{"compound": "Ba3VTe5", "space_group": "#193", "method": "r²SCAN", "remark": "the magnetic order is undecided", "net magnetization [μB per atom]": 0.25}